{"formula": "ordered Ga0.8Al0.2Sb", "sg": "Cm", "case": "neutral vacant Sb site (Va_Sb) (site 4 of 5), 30 atoms per supercell, pure elements as reference", "xc": "DFT (PBEsol)", "remark": "doubtful", "formation energy [eV]": 2.6}
{"formula": "Ta2Si", "sg": "I4/mcm", "case": "(100)-oriented surface, d_slab = 12.3 Å", "xc": "DFT (r2SCAN)", "density of states within about 0.2 eV of the Fermi level [states/eV per atom]": 0.723}
{"formula": "In2GaPSb2", "sg": "I-4m2", "case": "(100)-oriented surface, d_slab = 6.6 Å", "xc": "HISS", "remark": "doubtful: it includes the strain energy of another functional's geometry", "surface energy [J/m2]": 0.6}
{"formula": "In3Ga4P3As4", "sg": "R3m", "case": "neutral vacant In site (Va_In) (next to 4 P), 42 atoms per supercell, pure elements as reference", "xc": "r²SCAN+D3(BJ)", "remark": "doubtful: it includes the strain energy of another functional's geometry", "formation energy [eV]": 4.4}
{"formula": "NaMnBi", "sg": "P4/nmm", "case": "neutral Mn interstitial, 24-atom cell", "xc": "DFT (r2SCAN)", "remark": "doubtful: the moment doesn't fit the electron count, so bands are partly filled on this k-mesh", "net spin moment of the cell [μB]": 4.213, "largest spin moment on one atom [μB]": 4.055}
{"formula": "Co2Pt4CuAl", "sg": "Cm", "case": "(010)-oriented surface, d_slab = 6.8 Å", "xc": "hybrid DFT (HSE06)", "remark": "doubtful: it includes the strain energy of another functional's geometry", "surface energy [J/m2]": 1.8}
{"formula": "15R-ZnS", "sg": "R3m", "xc": "DFT (LDA)", "calculated widest gap near the Fermi level [eV]": 2.421, "calculated gap between filled and empty levels [eV]": 2.421, "measured": "ZnS (phase not stated): band gap 3.6 eV (bulk)"}
{"formula": "MgPbSnS3", "sg": "P3m1", "case": "Al substituting for Sn, 1 in 4", "xc": "PET-OMat-S+D3(BJ) (machine-learned potential)", "substitution energy [eV]": -0.1}
{"formula": "La2Pt3Ga4Al", "sg": "P-4m2", "case": "Ba substituting for La, 1 in 8", "xc": "DFT (PBEsol)", "substitution energy [eV]": 1.1}
{"formula": "B6C", "sg": "R-3m", "case": "Ga-on-C substitution (Ga_C), 12.5% Ga doping", "xc": "DFT (PBEsol)", "density of states within about 0.4 eV of the Fermi level [states/eV per atom]": 0.079}
{"formula": "Ti5Ta", "sg": "P-62m", "case": "(10-10)-oriented surface, d_slab = 17.4 Å", "xc": "EAM (force field)", "surface energy [J/m2]": 1.4}
{"formula": "ZrCoGe", "sg": "Pnma", "case": "(010)-oriented surface, d_slab = 7.8 Å", "xc": "optPBE-vdW", "work function [eV]": 4.4}
{"formula": "Mg3Ga2Si3N8", "sg": "P-4", "case": "neutral Mg antisite on the Ga site (Mg_Ga) (site 2 of 2), supercell of 32 atoms", "xc": "B3PW91", "calculated widest gap near the Fermi level [eV]": 3.874, "calculated gap between filled and empty levels [eV]": 0.000, "net spin moment of the cell [μB]": 1, "largest spin moment on one atom [μB]": 0.156}
{"formula": "ordered W0.5Mo0.5S0.75Te1.25", "sg": "P3m1", "case": "Nb-on-W substitution (Nb_W) (next to 6 Te), 25% Nb doping", "xc": "DFT (LDA)", "remark": "doubtful", "net spin moment of the cell [μB]": 0.438, "largest spin moment on one atom [μB]": 0.164}
{"formula": "Pt2Ge", "sg": "P31m", "case": "Sb substituting for Pt (10-fold site), 1 in 18", "xc": "DFT (r2SCAN)", "density of states within about 0.4 eV of the Fermi level [states/eV per atom]": 0.309}
{"formula": "Pb2SnSSe2", "sg": "Imm2", "case": "(100) surface, 8.4 Å film", "xc": "hybrid DFT (HSE06)", "calculated smallest direct gap [eV]": 1.629}
{"formula": "Cd4AsSe2I", "sg": "I-42m", "xc": "DFT (LDA)", "calculated widest gap near the Fermi level [eV]": 0.275, "calculated gap between filled and empty levels [eV]": 0.275}
{"formula": "ordered Ti2Ru3BiSb0.5As0.5", "sg": "Cm", "xc": "hybrid DFT (HSE06)", "calculated band gap [eV]": 1.0}
{"formula": "EuTl3", "sg": "Pm-3m", "xc": "PBEsol+SOC", "density of states within about 0.2 eV of the Fermi level [states/eV per atom]": 1.070, "largest spin moment on one atom [μB]": 6.514, "largest orbital moment on one atom, in size [μB]": 0.388}
{"formula": "YSc3In2N6", "sg": "P-3m1", "case": "Sn-on-In substitution (Sn_In), 1 out of 8", "xc": "PET-MAD-S 1.6+D3(BJ) (machine-learned potential)", "substitution energy [eV]": 0.2}
{"formula": "ScAuZn", "sg": "P-62m", "xc": "AM05", "remark": "doubtful: it includes the strain energy of another functional's geometry", "formation energy [eV/atom]": -0.6}
{"formula": "Cd2ZnSeTe2", "sg": "Cmc21", "case": "(100)-oriented surface, d_slab = 19.8 Å", "xc": "DFT (LDA)", "ionization energy [eV]": 5.5}
{"formula": "Y2Ge3N4O3", "sg": "P-421m", "case": "(100)-oriented surface, d_slab = 11.7 Å", "xc": "r²SCAN+D3(BJ)", "electron affinity [eV]": 3.0}
{"formula": "Mn3Ga2Al", "sg": "Cmmm", "case": "(100) surface, 7.6 Å film", "xc": "hybrid DFT (HSE06)", "work function [eV]": 4.2}